Ba2IrCuS4O2 (C2/m, #12) | DFT (r2SCAN) (remark: doubtful: it includes the strain energy of another functional's geometry) | energy of mixing from Ba2IrCuO6 and Ba2IrCuS6 in the I4/m structure: 65.10 meV/atom